formula & space group & method & calculated band gap [eV] \\
\hline
orthorhombic HfSi$_{2}$N$_{4}$ & Imma & PBE0 & 2.55 \\